DFT results

compound & system & method & remark & change in the cell's outward dipole (at the transition state, from the surface before the step) [e Å] & Hirshfeld charge of the reacting Si atom (at the transition state) [e] & Hirshfeld charge of the reacting H atom (at the transition state) [e] & Hirshfeld charge of the reacting Br atom (at the transition state) [e] \\
\hline
hydrogen-terminated silicon (111) with one Si-H bond per top-layer atom & etch step (*Si)3SiH + Br(g) → (*Si)3Si• + HBr(g) (Br• taking H), simulation box with 1.15 nm² in-plane area & r2SCAN+rVV10 & the saddle may be that of another motion & -0.34 & 0.05 & -0.01 & -0.13 \\